DFT results

Q: What does r2SCAN ΔSCF on r2SCAN+rVV10 geometries give for a surface Zn atom (bonded to 4 O, and to Cl of the adsorbate; 1.0 Å below the adsorbate-free surface's top heavy atom) beside intact adsorbed BCl3 on (0001)-oriented wurtzite-phase ZnO, surface-hydroxylated to 5.6 bridging OH groups/nm² (coverage 0.92 per nm²) (remark: its lab check passed, but had no case like this; the slab has an unscreened polarization field; the slab's own field lowers the top's lines by roughly 0.2 eV against the substrate's; at best metastable, as a reacted form is lower; a bond of the surface opens)?
A: The Zn 2p3/2 core-level shift with respect to the substrate line is 0.06 eV and the initial-state Zn 2p3/2 chemical shift referenced to the substrate signal is -0.34 eV.